Calculated properties

At the HSE06 on r²SCAN+rVV10 geometries level, a slab model of the orthorhombic Pca21 Hf$_{0.5}$Zr$_{0.5}$O$_2$ (111) surface (free-standing, 3 cation layers) (polarization along c, alternating Hf and Zr planes, 4 O per 45 Å² cell on each surface replaced by 2 F each) (remark: not checked against measurements; it may have no barrier to the lower form; only metastable) shows a vacuum level at the polarization's positive face minus that at its negative face of -0.74 eV and a change in ionisation energy from the bare film (from the bulk band edge, mean of both faces) of 2.42 eV.
At the r²SCAN on HSE06 geometries level, N on O's site next to interstitial Li in alpha-quartz SiO2 (P3221) (charge +1, spin 1/2, about C1 symmetry) shows a net spin on all the Li atoms of 0.00 electrons, a net spin on all the N atoms of 0.85 electrons, a net spin on all the O atoms of 0.14 electrons and a net spin on all the Si atoms of 0.00 electrons.
According to LAK on r²SCAN geometries, an H atom (neighbours In at 1.89 Å (which has 5 O), In at 1.95 Å (5 O); nearest O at 2.60 and 2.69 Å) at an O vacancy holding one H (charge -1; as H on metal; the missing O was bonded to 2 In and 1 Ga; nearest metals In at 1.9 Å, In at 2.1 Å, Ga at 2.4 Å, Ga at 3.3 Å and Ga at 3.4 Å) in amorphous InGaZnO_x (In/Ga/Zn molar ratio 3/2/1) (remark: such values missed their lab check, which had only other elements; a learned potential made the glass; it may ionize in a larger cell; metals trap two of the electrons, and in HSE06 such forms are almost never as stable as charge +1) has a quadrupole coupling C_Q of ²H of 0.063 MHz and a field-gradient asymmetry η of 0.15.
According to ωB97M-V/C-PCM//B3LYP-D4, the reaction of Al(OH)F(H$_2$O)–OAl(OH)$_2$(H$_2$O) (model compound for Al$_2$O$_3$) with HF and the H$_3$O⁺ ion that cleaves the Al–O linkage in water (3 extra explicit H2O, [preassociated etchant] = 1 M, via initial coordination of the entering group to the metal) (remark: this method missed its lab check; the change with temperature is unreliable; the metal has fewer neighbors than in many solids, so may react far more easily than its film; the metal may hold too few waters; ωB97M-V's barriers on metals are below measured ones; forms with a further bridge, which can be much lower, were left out) has a log10 of the Eyring rate per bond in s⁻¹ (80 °C, 1 mol/L of preassociated etchant) of 7.3.
At the CCSD(T)//ωB97X-D3(BJ) level, the gas-phase dissociative ionization e⁻ + SiBr(NMe2)2 → Si(NMe2)2⁺ + Br + 2 e⁻ (remark: not checked against measurements) shows a thermochemical threshold energy at 0 K of 9.67 eV.
According to rev-vdW-DF2//r²SCAN+rVV10, the reaction O-H* + Zr(MeCp)2Me(OMe) → O-Zr(MeCp)2(OMe)* + CH4 (first ligand exchange) on hydroxylated α-Al2O3(0001), with 15.3 bridging OH per nm² (1.37 nm² cell) (remark: not checked against measurements) has an adsorption energy before reaction (negative if bound) of -0.89 eV, a reaction energy (from the separated reactants to the separated products) of -1.68 eV, a reaction energy (from the separated reactants to the adsorbed products, before desorption) of -1.91 eV and a desorption energy of the gaseous product of 0.24 eV.
At the r²SCAN+rVV10 on rescaled rev-vdW-DF2 geometries level, an O-atom adlayer on Ti$_5$Si$_3$(0001) (Si/Ti-terminated) (10.4 oxygen atoms per square nanometer) (remark: the same calculation in rev-vdW-DF2 missed its lab check on pure metals; the slab may have a lower magnetic state; metastable, as a structure with one of the layer's atoms under the surface lies lower) shows a mean adsorption energy per O atom (O taken from gaseous H2O minus H2, negative if exothermic) of -1.78 eV.
At the HSE06 level, Ir$_{\mathrm{i}}$ in monoclinic HfO$_2$ (#14) (charge 0, spin 1/2, about C1 symmetry, nucleus: Ir with 4 O at 2.07 to 2.47 Å and 4 Hf at 2.51 to 2.83 Å, part of the defect and with the most spin) (remark: transition-metal guests' couplings missed their lab check; this charge is never the stable one; much of the isotropic part may be the PAW potential's error; the PAW potential made test molecules' isotropic parts too large; the orbital term is left out, and may be large; the isotropic part lacks core polarization; in a test radical the isotropic part was over 25% off the all-electron value) shows a principal ¹⁹³Ir hyperfine value (smallest in size) of 174 MHz, a principal ¹⁹³Ir hyperfine value (middle in size) of 215 MHz and a principal ¹⁹³Ir hyperfine value (largest in size) of 223 MHz.
According to r²SCAN+rVV10 on rescaled rev-vdW-DF2 geometries, Rh in place of one Si atom 5.4 Å below the Si-terminated C49-TiSi2(021) surface (axes a < c < b) (remark: the same calculation in rev-vdW-DF2 missed its lab check on pure metals; the real surface would probably be partly covered by its own adatoms) has a substitution energy (Rh taken from solid Rh, Si returned to solid Si) of 0.63 eV.
At the r²SCAN+rVV10 level, a 2-atom titanium cluster supported on bare β-Si$_3$N$_4$(0001) (best structure found, including reacted configurations) (remark: this method missed its lab check; it reacts with the surface, and a lower structure may well be missing; the surface is metastable, as it has a lower form) shows a binding energy per atom against isolated adatoms (positive if bound) of -0.46 eV and an energy per atom relative to the bulk metal of -1.85 eV.
According to HSE06, Ti_S in free-standing monolayer 1T-HfS$_2$ (remark: the same atoms are lower as another defect; such sites, shapes and spins missed their lab check) has a net spin moment (charge +2) of 2 μB, a distance from the Ti atom to its nearest neighbour, S (charge +2) of 2.45 Å, a height of the Ti atom above the sheet's outer atomic plane (charge +2) of 0.79 Å, a Bader charge of the Ti atom (charge +2) of 0.92 e, a net spin moment (charge +1) of 3 μB and a distance from the Ti atom to its nearest neighbour, S (charge +1) of 2.51 Å.
At the HSE06 on r²SCAN geometries level, Si3Ge (P-4m2) with Tl on 2.08% of the Si sites (7.5×10²⁰ cm⁻³) (ordered alloy, periodic array of neutral dopants, site beside 2 Si and 2 Ge, at the undoped r2SCAN lattice, site symmetry mm2, no spin-orbit coupling) (remark: not checked against measurements; another form is close in energy, and other methods may prefer it) shows a Fermi level below the valence band edge (undoped host with as many holes in rigid bands) of 0.277 eV and a density of states at the Fermi level (undoped host with as many holes in rigid bands) of 4.4e+21 per eV per cm³.
At the harmonic transition-state theory on r²SCAN+rVV10//rev-vdW-DF2 level, the reaction TiBr4* → TiBr3* + Br* on Al-terminated Al3Ti(110) precovered with 7.1 CH3 per nm² (1.4 nm² cell) (remark: the same calculation in rev-vdW-DF2 missed its lab check on clean surfaces' barriers; the layer has a lower arrangement that the search missed; the search may have missed a lower arrangement of the layer; the layer is metastable; getting through the layer probably has a higher barrier; may be too fast, as any rise to the separated fragments isn't counted) shows a log10 of the reaction probability per collision from the gas (300 °C, if the layer doesn't block it) of -10.4.
According to RPBE on rescaled r²SCAN geometries, IrAl$_3$ (#194) (remark: not checked against measurements) has a bulk ballistic conductance per area at 300 K (along [1-100]) of 0.255 ×10¹⁵ S/m².
At the LAK on r²SCAN geometries level, a Zn atom (bonded to 3 O and 1 H; to 4 O without the defect; 1.60 Å from the defect) at an O vacancy holding one H (charge -1; as H on metal; the missing O was bonded to 1 In and 3 Zn; nearest metals Zn at 1.6 Å, Zn at 1.9 Å, In at 2.1 Å, Zn at 2.5 Å and Zn at 3.1 Å) in amorphous In-Zn oxide (In:Zn = 1:5) (remark: such values missed their lab check; a learned potential made the glass; it may ionize in a larger cell; metals trap two of the electrons, and in HSE06 such forms are almost never as stable as charge +1) shows a quadrupole coupling C_Q of ⁶⁷Zn of 13.2 MHz.
According to r²SCAN-D4//ωB97X-D3(BJ), the gas-phase dissociative ionization e⁻ + BH2(NMe2) → BH2 + NMe2⁺ (rearranged) + 2 e⁻ (remark: not checked against measurements) has a thermochemical threshold energy at 0 K of 11.31 eV.
At the r2SCAN level, a Ga atom (bonded to 4 O; 3.54 Å from the defect) at an O vacancy with one H 3.0 Å away (charge -1; as H on metal; the missing O was bonded to 2 Ga and 1 Zn; the metals nearest to the vacant site are Zn at 1.8 Å, In at 2.0 Å, In at 2.5 Å, Ga at 3.3 Å and Ga at 3.5 Å) in amorphous In-Ga-Zn oxide (In:Ga:Zn = 2:3:1) (remark: such values missed their lab check; a learned potential made the glass; metals trap two of the electrons, and in HSE06 such forms are almost never as stable as charge +1; includes a lasting rearrangement of the glass) shows a quadrupole coupling C_Q of ⁷¹Ga of 11.9 MHz and a field-gradient asymmetry η of 0.79.
At the DD-PBE0 on HSE06 geometries level, the (Ge$_{\mathrm{Ga}}$–Fe$_{\mathrm{Ga}}$) defect complex in alpha-GaN (charge 0, spin 2, about C1 symmetry, nucleus: Ga with 4 N at 1.94 to 1.95 Å, 3.22 Å from the atom with the most spin) (remark: the sign means little, as η is near 1) shows a quadrupole coupling eQVzz/h of ⁶⁹Ga of -5.26 MHz.
According to r2SCAN, H_O (one H on an O site) in amorphous In-Ga-Mg oxide with In:Ga:Mg = 1:1:1 (charge +1, H coordinated by Ga at 1.57 Å and Mg at 1.90 Å, nearest-neighbour O of H at 2.54 Å) (remark: a learned potential made the glass; this method's wavenumbers just missed their lab check) has a highest harmonic wavenumber of H of 1938 cm-1 and a Bader charge of H of -0.51 e.
According to HSE06, Pt on Si's site next to Te on Si's site in diamond cubic Si (Fd-3m) (net spin 1 μB at charge +1 and 0 μB at charge 0) (remark: the spin is unsure; such values missed their lab check) has a relaxation energy (charge +1, from the geometry of charge 0) of 0.19 eV, a Huang Rhys factor (charge +1, from the geometry of charge 0) of 13, an effective phonon energy (charge +1, along the +1/0 configuration coordinate) of 14 meV, a relaxation energy (charge 0, from the geometry of charge +1) of 0.16 eV, a Huang Rhys factor (charge 0, from the geometry of charge +1) of 13 and an effective phonon energy (charge 0, along the +1/0 configuration coordinate) of 12 meV.
According to PBEsol, a lone Co adatom on two epitaxial Ir monolayers strained to the in-plane lattice of the underlying Rh(111) (remark: the added element's arrangement is assumed) has a distance to the nearest Ir atom (at its lowest site) of 2.36 Å, a height above the clean surface's outermost atom (at its lowest site) of 1.78 Å, a Bader charge (at its lowest site) of 0.38 e, a magnitude of its Hirshfeld spin moment (at its lowest site) of 1.96 μB and an energy in the hcp hollow less that in the fcc hollow of -0.081 eV.
According to r²SCAN+rVV10, tetragonal (P42/nmc) ZrO2 with Ca on 6.25% of the cation sites and compensating vacancies on 3.12% of the O sites (clamped to the polar phase's (001) plane at +2% biaxial strain, in its own lowest orientation, one quasi-random Zr30Ca2O62 cell) (remark: this method missed its lab check; the polar phase is strongly distorted; the tetragonal cell is distorted, and is tetragonal only on average) has an energy relative to the polar Pca21 film of 10.2 meV per formula unit.
At the HSE06 level, Pt$_{\mathrm{Al}}$ in ordered In$_{0.75}$Al$_{0.25}$As (#215) (atomically ordered alloy) shows a distance from the Pt atom to its nearest neighbour, As (charge +2) of 2.41 Å, a displacement of the Pt atom from the lattice site (charge +2) of 0.09 Å, a distance from the Pt atom to its nearest neighbour, As (charge +1) of 2.41 Å and a displacement of the Pt atom from the lattice site (charge +1) of 0.23 Å.
According to r2SCAN, an O atom (bonded to 1 In, 1 Ga and 1 Zn; 3.61 Å from the defect) at interstitial H (charge -1; as a hydroxyl; nearest metals Ga at 2.2 Å, Zn at 2.4 Å, Zn at 2.5 Å, Ga at 2.5 Å and Zn at 2.6 Å) in amorphous In-Ga-Zn oxide (In:Ga:Zn = 1:2:1) (remark: not checked against measurements; a learned potential made the glass; metals trap two of the electrons, and in HSE06 such forms are almost never as stable as charge +1; includes a lasting rearrangement of the glass; without the cell's charged background, about 0.2 eV higher per unit of positive charge; with the core hole its sign may differ) has an initial-state O 1s binding-energy shift (relative to its element's mean in the defect-free film) of -0.43 eV and an initial-state O 1s binding-energy shift (relative to the same atom without the defect) of -0.10 eV.